We ran r2SCAN ΔSCF on r2SCAN+rVV10 geometries on a Cl atom (bonded to Ti, and to Zr of the surface; one of 2 alike) of intact adsorbed TiCl4 on hydroxylated monoclinic ZrO2(-111) surface (4.5 bridging OH/nm²) (coverage 0.75 × 10¹⁴ cm⁻²) (remark: its lab check passed, but had no case like this; a bond of the surface opens) and found that its Cl 2p3/2 BE (vs. E_vac of the adsorbate-free surface, one-point calibration to experiment) is 203.34 eV.

We ran DFT (PBEsol) on vacancy-compensated Lu-doped Pca2₁ ZrO2, Lu on 6.25% of cation sites and vacancies on 1.56% of O sites (Zr30Lu2O63 SQS (one configuration), (001) film strained biaxially by 0%, collective polarization reversal with role reversal of polar and spacer layers) (remark: not checked against measurements) and found that its ferroelectric switching barrier is 35.3 meV per formula unit, its ΔE(reversed − initial), same dopant site occupancy is 14.3 meV per formula unit and its half the switched polarization along c is 49.2 μC cm⁻².

When the splitting of the Si–Si bond of the Si model cluster Si(OH)3-Si(OH)3 on reaction with the OH⁻ anion under aqueous conditions (1 M etchant, 3 more waters treated explicitly, associative channel) is calculated with ωB97M-V/SMD//B3LYP-D4 (remark: this method missed its lab check), the electronic energy of the post-reaction complex with respect to the separated reactants is -252.1 kJ/mol.

We ran PBEsol ΔSCF on r2SCAN+rVV10 geometries on a C atom (in C5H5; bonded to H and 2 C, and to W of the surface; C-C 1.47 to 1.49 Å, C-surface W 2.13 Å; one of 2 alike) of the adsorbed product of the step CoCp2 → Co(C5H5)* + C5H5* on bare W(110) (coverage 0.88 per nm²) (remark: not checked against measurements; the product may have lower forms) and found that its C 1s BE shift from C with 4 bonded H neighbors in CH4 vapor (WF of the adsorbate-free surface added) is -2.10 eV.